Simulation summary

crystal & space group & case & functional & work function [eV] \\
\hline
VNbCSn & P-6m2, No. 187 & (11-20)-oriented surface, 6.3 Å film & r2SCAN & 3.95 \\
Y4RuNi3 & P4/mmm, No. 123 & (1 1 0)-oriented surface, 11.8 Å film & r2SCAN+rVV10 & 3.48 \\
Nb2RuSi2 & P4/mbm, No. 127 & (1 0 0)-oriented surface, 6.1 Å film & r2SCAN+rVV10 & 4.47 \\
TaMo10 & C2/m, No. 12 & (1 1 0)-oriented surface, 4.1 Å film & r2SCAN+SOC & 4.04 \\
Ir5Rh4 & I4/mmm, No. 139 & (0 0 1)-oriented surface, 7.6 Å film & PBEsol & 5.50 \\
Sc2In3 & P4/m, No. 83 & (1 0 0)-oriented surface, 10.6 Å film & HSE06 & 3.83 \\
Hf2IrAl3 & P6_3/mmc, No. 194 & (10-10)-oriented surface, 13.5 Å film & N12 & 3.58 \\
Ba4SrAu & P2_1/m, No. 11 & (1 1 0)-oriented surface, 10.6 Å film & LDA & 0.89 \\
Mg5Cu & P-62m, No. 189 & (10-10)-oriented surface, 13.8 Å film & LDA & 3.48 \\
EuAu2Ge2 & I4/mmm, No. 139 & (1 0 0)-oriented surface, 8.8 Å film & r2SCAN & 4.24 \\
MgHfBi & P4/nmm & (100) surface, 8.7 Å film & r2SCAN & 3.98 \\
VAu & P2_1/m, No. 11 & (1 0 0)-oriented surface, 8.2 Å film & LDA & 4.79 \\